OH-terminated amorphous SiO2 (4.1 OH nm⁻²), reaction O-H* + AlMe2(OiPr) → O-AlMe2* + iPrOH (AlMe2(OiPr) = isopropoxodimethylaluminium) at a full inhibitor layer of acetic acid (bound by AcOH + OH* → C2H3O2* + H2O; 3.4 per nm²), cell footprint 1.45 nm² | r2SCAN+rVV10 (remark: one patch of a glass that a learned potential made; the slab has a lower form) | reacting H-O distance at the transition state (shorter of two): 0.99 Å | reacting H-O distance at the transition state (longer of two): 1.70 Å | reacting Al-O distance at the transition state (shorter of two): 1.91 Å | reacting Al-O distance at the transition state (longer of two): 2.54 Å
net deposition reaction MoBr4 (g) + 4 SiH3N(CH3)2 (g) -> MoSi2 (s) + 4 HN(CH3)2 (g) + 2 SiBr2 (g) + 4 H2 (g) | ωB97M-V with measured sublimation enthalpies and rev-vdW-DF2's formation energy of the solid (remark: this method missed its lab check) | reaction enthalpy at 298 K: -0.85 eV
a free-standing (100) film of 6 cation layers cut from polar orthorhombic (Pca21) HfO2, polar axis c, with 1 × (O replaced by NH) on each face per 25 Å² cell | HSE06 on r2SCAN+rVV10 geometries (remark: not checked against measurements; sensitive to the arrangement of H; the k-mesh can miss a band edge) | ionisation energy (mean of both faces): 6.34 eV | electron affinity (mean of both faces): 1.99 eV | calculated band gap (counting any surface states): 4.35 eV
electron-attachment-induced cleavage of vapor-phase WSCl3 into neutral WCl3 and the atomic sulfur anion | ωB97M-V//ωB97X-D3(BJ) (remark: not checked against measurements) | thermochemical threshold energy at 0 K: 2.63 eV
Br/Si(100), coverage 8.5 Br nm⁻², adsorbed on the clean p(2×2) buckled-dimer reconstruction, removal of one surface atom as SiBr4(g), simulation cell with a 1.18 nm² cross-section parallel to the surface | RPBE//r2SCAN+rVV10 (remark: not checked against measurements; a rebuilt layer, which a real surface needn't reach; an upper bound) | removal energy (at the easiest site found, with any ligands taken from the surface): 0.07 eV
amorphous InGaZnO4 of low density (5.53 g/cm³), O atom (of a hydroxyl; neighbours Ga at 1.95 Å (which has 4 O), Ga at 2.17 Å (5 O), Zn at 2.20 Å (5 O); H at 0.976 Å; 0.98 Å from the defect) at interstitial H (charge +1; as a hydroxyl; nearest metals Ga at 2.4 Å, Ga at 2.6 Å, Zn at 2.6 Å, Zn at 2.9 Å and Ga at 3.0 Å) | HSE06 ΔSCF on r2SCAN geometries (remark: a learned potential made the glass; without the cell's charged background, about 0.2 eV higher per unit of positive charge) | core-level O 1s binding-energy shift (relative to its element's mean in the defect-free film): 2.14 eV
amorphous 1:3:2 indium-gallium-zinc oxide, Zn atom (bonded to 4 O; 3.66 Å from the defect) at an O vacancy (charge 0; the missing O was bonded to 2 In, 1 Ga and 1 Zn; nearest metals In at 1.8 Å, In at 1.9 Å, Ga at 2.2 Å, Zn at 2.5 Å and Ga at 3.6 Å) | LAK on r2SCAN geometries (remark: such values missed their lab check; a learned potential made the glass) | quadrupole coupling C_Q of ⁶⁷Zn: 23.0 MHz
clean ruthenium (0001) surface, MoO2Cl2 adsorbed on a full inhibitor layer of butanal (bound by butanal → C4H7O* + ½ H2; 3.8 per nm²), less one molecule per cell,, 10 Pa gas pressure, 1.57 nm² cell | transition-state theory on rev-vdW-DF2//r2SCAN+rVV10 (remark: not checked against measurements; with estimated vibrations) | log10 of the equilibrium fractional coverage by the intact molecule, ignoring reactions (400 °C): 0.0
rutile tin dioxide (P42/mnm), Mg_Sn, energetically preferred configuration in each charge state | DD-r2SCAN (remark: not checked against measurements) | relaxation volume (charge 0): 2.4 Å³
isolated neutral Co–Tl atom pair, zero of energy at infinitely separated atoms, lowest electronic state obtained | scalar-relativistic ωB97M-V (remark: not checked against measurements) | interaction energy (0.8 Å apart): 469.1 eV | interaction energy (0.9 Å apart): 289.1 eV
β-Si3N4 (0001) facet functionalized with NH2 at 6.0/nm² and NH at 6.0/nm², C atom (in C12H30HfN3; bonded to 2 H, N and C; one of 6 alike) of the adsorbed product of the step N-H* + Hf(NEt2)4 → N-Hf(NEt2)3* + HNEt2, surface coverage 0.67 nm⁻² | HSE06 ΔSCF on r2SCAN+rVV10 geometries (remark: its lab check passed, but had no case like this; the product may have lower forms) | core-level C 1s binding energy (from the vacuum level of the adsorbate-free surface, calibrated to one measured line): 289.43 eV
interstitial Ti inside the layer in free-standing monolayer 1T-PtSe2 | r2SCAN+rVV10 (remark: such values missed their lab check) | transition level above valence band (0/-1): 1.72 eV | transition level below conduction band (0/-1): -0.15 eV | transition level relative to the vacuum level (0/-1): -4.23 eV
ScRhGe (Pnma), r2SCAN cell and atomic positions, with c > a > b | DFT (PBEsol) | ballistic conductance per area (across the (111) plane): 0.310 ×10¹⁵ S/m²
3C-SiC (F-43m), Ag on C's site | r2SCAN meta-GGA (remark: this charge state isn't settled) | distance from the Ag atom to its nearest neighbour, Si (charge 0): 2.30 Å | displacement of the Ag atom from the lattice site (charge 0): 0.43 Å
Cu4/Mo(110), adsorbed without reacting with the surface | DFT (PBEsol) (remark: the same calculation in r2SCAN+rVV10 missed its lab check) | energy of the heaped or upright form less the flat-lying form: 1.30 eV
OH-terminated wz-CoO(0001), 5.7 bridge-bonded OH per nm², a model for cobalt's native oxide, reaction O-H* + MoO2Cl2 → O-MoO2Cl* + HCl, cell footprint 1.40 nm² | HSE06-D3(BJ)//r2SCAN+rVV10 (remark: r2SCAN+rVV10 missed its lab check on barriers; a lower path may exist; a structure isn't fully relaxed; other bonds change too) | transition-state energy (relative to the separated reactants): -1.53 eV